Calculated properties

Sc2InGaO6 (#146) by PBE => hole effective mass mh* harmonically averaged over directions 1.814 m0, energy of mixing ΔE_mix (reference states: ScInO3 and ScGaO3, both in space group R3c) 10.18 meV/atom
GeZrO4 (#125) by PBE (remark: doubtful) => hole effective mass mh* harmonically averaged over directions 2.202 m0
GeSeS (#24) by PW91 (remark: doubtful) => hole effective mass mh* harmonically averaged over directions 1.279 m0
In3Ga2P2As3 (#44) by LAK => hole effective mass mh* harmonically averaged over directions 0.181 m0
HfPtSSe3 (#8) by LDA (remark: doubtful: the gap is so narrow that the bands may be inverted) => hole effective mass mh* harmonically averaged over directions 0.517 m0
FeAs4 (#15) by PBE (remark: doubtful: the gap is so narrow that the bands may be inverted) => hole effective mass mh* harmonically averaged over directions 2.255 m0
Ga4Al2As5P (#1) by PBEsol => hole effective mass mh* harmonically averaged over directions 0.187 m0, energy of mixing ΔE_mix (reference states: Ga2AlP3 and Ga2AlAs3, both in space group Cc) 3.614 meV/atom
WTeMo2O12 (#107) by PBE (remark: doubtful) => hole effective mass mh* harmonically averaged over directions 1.603 m0
HfZrBr2Cl6 (#1) by PBE+D3(BJ) (remark: doubtful) => hole effective mass mh* harmonically averaged over directions 2.304 m0
Cs2CdHgCl6 (#225) by PW91 (remark: doubtful) => hole effective mass mh* harmonically averaged over directions 0.586 m0
Bi2SeS2 (#6), sheet, 1 monolayer by PBE+D3(BJ) => hole effective mass mh* harmonically averaged over directions 0.694 m0
In3Ga3Se4Te2 (#8), sheet, 1 monolayer by PBE+D3(BJ) => hole effective mass mh* harmonically averaged over directions 0.269 m0